We ran r²SCAN+D3(BJ) on the (11-20) hexagonal IrBaO3 surface [#186] (11.4 Å slab) and found that its D(E) averaged from about 0.2 eV below to about 0.2 eV above E_F is 0.399 states/eV per atom. We ran r2SCAN on Ag4Cu3Pd3 [Cmmm] and found that its D(E) averaged from about 0.4 eV below to about 0.4 eV above E_F is 0.307 states/eV per atom. We ran PBEsol on a neutral tellurium vacancy (next to 1 Hf and 2 Ti) in a sheet of TiHf2Se2Te4 (27-atom simulation cell, with respect to the elemental phases) and found that its energy of formation is 1.9 eV. When the (010) surface of Sc6Te3SeS2 [C2/m] (11.6 Å film) is calculated with r2SCAN, the D(E) averaged from about 0.2 eV below to about 0.2 eV above E_F is 0.545 states/eV per atom. We ran HSE06 on a neutral Be-on-Te antisite in BeZnSeTe [Pmm2] (32-atom cell, from the pure elements) and found that its energy of formation is 4.6 eV. We ran HSE06 on the (100) orthorhombic ordered BaSe0.8Te0.2 surface [#71] (7.0 Å slab) and found that its ionization energy is 4.0 eV. When the (110) orthorhombic Ni3Co4Ru surface [#25] (6.1 Å slab) is calculated with r2SCAN (remark: doubtful), the surface energy σ is 2.2 J/m2. We ran r²SCAN+rVV10 on a sheet of SnSeTe and found that its work function Φ is 5.6 eV. We ran PBEsol on a substitutional zirconium impurity at the vanadium site (site 1 of 3) in orthorhombic NiVNb [#38] (1/12 substitution) and found that its D(E) averaged from about 0.4 eV below to about 0.4 eV above E_F is 1.145 states/eV per atom. When a neutral calcium vacancy in rhombohedral AgCaF3 [#161] (30-atom simulation cell, with respect to the elemental phases) is calculated with r2SCAN, the energy of formation is 10.2 eV. We ran PET-OMAD-S (machine-learned potential) on trigonal In3Rh2 [#164] and found that its G_H is 46.83 GPa, its Young's modulus E in the Hill approximation is 124.7 GPa, its C11 is 184.2 GPa, its C12 is 97.47 GPa, its C13 is 80.01 GPa and its C33 is 229.1 GPa. We ran PET-MAD-S 1.6 (machine-learned potential) on tetragonal TiGeSe4 [#88] and found that its C44 is 17.49 GPa, its maximum zone-centre phonon frequency ω_max of the modelled cell is 252.1 1/cm, its isotropic Poisson ratio (VRH) is 0.362, its longitudinal wave velocity of the polycrystalline aggregate is 4.611 km s⁻¹, its polycrystalline transverse sound velocity is 2.143 km s⁻¹ and its θ_D from the mean sound velocity is 258.2 K. When Zn2InAl2 [I4/mmm] is calculated with PET-OMat-S (machine-learned potential) (remark: without LO-TO splitting), the maximum zone-center phonon frequency (no LO-TO splitting) is 277 1/cm. When a (100) surface slab of Ni5Rh4 (parent-cubic {110} orientation, thickness of about 8 Å, with replacement of the outermost nickel by cobalt) is calculated with PBEsol, the avg. NN distance r_NN is 2.452 Å, the vertical distance between the top and bottom atoms is 6.351 Å and the distance from a substituted site to the nearest host atom in the film is 2.339 Å. We ran r²SCAN+D3(BJ)-ATM on monoclinic Zr6Si2O15F [#8] (far configuration) (remark: doubtful: the cells may differ in a second way, such as a distortion that only some of them made, so their differences needn't come from the stated change) and found that its calculated maximum gap around the Fermi energy is 3.712 eV and its calculated gap between the highest occupied and lowest unoccupied levels is 0.283 eV. When the (10-10) trigonal AlIn2PAs2 surface [#164] (6.7 Å slab) is calculated with PBEsol, the surface energy σ is 0.6 J/m2.